DFT results

[r²SCAN] IrNi₃Co₃ [P6₃/m]: quadrupole coupling size (Ni) = 3.90 MHz, highest NQR line (Ni) = 1.95 MHz
[r2SCAN+U] MnCu₃Li₃O₈ [R-3m]: quadrupole coupling size (Cu) = 10.9 MHz, highest NQR line (Cu) = 5.56 MHz, field gradient Vzz (Mn) = 1.03 ×10²¹ V/m², field gradient's asymmetry (Mn) = 0.00, quadrupole coupling size (Mn) = 8.25 MHz, highest NQR line (Mn) = 2.48 MHz